| Formula | Space group | Case | measured | Method | Remark | Surface energy per unit area [J/m2] |
|---|---|---|---|---|---|---|
| C6O2N4F6 | P21/c, No. 14 | (20-1) surface plane | - | r²SCAN+rVV10 | - | 0.12 |
| ordered Mg0.75Hg0.25Te | I-42m, No. 121 | (101) surface plane | - | r2SCAN | - | 0.42 |
| CuHo5S4 | C2/m, No. 12 | (201) surface plane | - | r2SCAN | - | 1.00 |
| Zr5N2 | C2/c, No. 15 | (010) surface plane | - | r2SCAN | - | 2.09 |
| InMg2AgS4 | Pmn21, No. 31 | (110) surface plane | - | r²SCAN+rVV10 | - | 0.58 |
| Al3Fe12Cr2Dy2 | R-3m, No. 166 | (0001) surface plane | - | r2SCAN | - | 1.75 |
| n = 2 Ruddlesden–Popper Ti2Sr3O7 | - | (001) surface plane | - | r2SCAN | - | 0.73 |
| RbLiO | Pnma | (001) surface | - | r²SCAN+rVV10 | - | 0.38 |
| AsSe2 | C2, No. 5 | (20-3) surface plane | - | r²SCAN+rVV10 | - | 0.49 |
| NbZrO4 | C2/m, No. 12 | (010) surface plane | - | r²SCAN+rVV10 | - | 0.99 |
| BaCaZnP2 | Cmc21 | (001) surface | - | r²SCAN+rVV10 | may be polar | 0.86 |
| GaLaTe2 | Cmcm, No. 63 | (101) surface plane | - | r²SCAN+rVV10 | - | 0.62 |
| Zr5Ni4Al | P4/m | (310) surface, no spin | - | r2SCAN | - | 1.96 |
| Sc2TeSe2 | Immm, No. 71 | (011) surface plane | - | r2SCAN | - | 0.32 |
| K4ZnW3O12 | P-1 | (001) surface | - | r2SCAN | - | 0.26 |
| U5Y9O28 | P-1, No. 2 | (123) surface plane | - | r2SCAN | - | 1.00 |
| ordered MgTe0.75S0.25 | Pmm2, No. 25 | (122) surface plane | - | r2SCAN | - | 0.41 |
| ordered Al2CSe0.5S0.5 | I-4, No. 82 | (101) surface plane | - | r2SCAN | may be polar | 1.67 |
| MnMg6SrO8 | P4/mmm, No. 123 | (201) surface plane | - | r²SCAN+U | may be polar | 0.67 |
| In4As3Te | I-42m, No. 121 | (112) surface plane | - | r²SCAN+rVV10 | - | 0.42 |
| Nb5Te2 | I4/mmm, No. 139 | (001) surface plane | - | r²SCAN+rVV10 | - | 0.26 |
| SnIn2CdAs4 | I-42m, No. 121 | (103) surface plane | - | r2SCAN | - | 0.62 |
| alpha-Al2O3 | R-3c, No. 167 | (0001) surface plane | Al2O3 (R-3c): mean surface energy = 1 J/m² (from equilibrium with liquid nickel, sessile drop) | r²SCAN+rVV10 | - | 2.12 |
| CuNiZr4 | I422, No. 97 | (301) surface plane, spin polarization neglected | - | r2SCAN | - | 1.94 |